When a Cl atom (bonded to 2 Ga of the surface) of reacted MoO2Cl2 (split into ClMoO2 (on Ga and O) and Cl (on Ga)) on bare β-Ga2O3(010) (coverage 0.73 per nm²) is calculated with r2SCAN+rVV10 (remark: the surface is metastable, as it has a lower form; other products may be lower), the shortest Cl–Ga bond length to the surface is 2.29 angstrom, the Cl-Ga bond length to surface (max) is 2.41 angstrom and the height relative to the topmost heavy atom of the surface before adsorption is 1.6 angstrom.